Computed values

Calculations on Co2NiAl3 (P3m1) with EAM (force field) yield a bulk modulus of 74 GPa.
With r²SCAN+D3(BJ), we obtain for NS2 (Im-3) a bulk modulus of 15 GPa.
Calculations on Lu3NiGa2Zn3 (P-62m) with PET-OMat-S (machine-learned potential) yield a bulk modulus of 80 GPa.
Calculations on ordered Hf0.75Ti0.25RhSi (Cc) with PET-OMAD-S (machine-learned potential) yield a bulk modulus of 180 GPa.
With hybrid DFT (HSE06), we obtain for Au2AgSn4 (R-3m) a bulk modulus of 71 GPa.
With DFT (LDA), we obtain for CsRbBr2I4 (R-3m) a bulk modulus of 20 GPa.
With SevenNet-0 (machine-learned potential), we obtain for ordered Mg0.5Zn0.25Cd0.25O (P-1) a bulk modulus of 147 GPa.
With DFT-PBEsol, we obtain for Ga13C2 (R-3m) a bulk modulus of 73 GPa.
With MACE-MPA-0 (machine-learned potential), we obtain for CsSc5S8 (C2/m) a bulk modulus of 45 GPa.
With SevenNet-0 (machine-learned potential), we obtain for Sc3BiO7 (Cmcm) a bulk modulus of 153 GPa.
Calculations on V3Cr3Ge2 (Pmm2) with PET-OMat-S (machine-learned potential) yield a bulk modulus of 199 GPa.
Calculations on BaSb3 (P21/c) with DFT-PBEsol yield a bulk modulus of 27 GPa.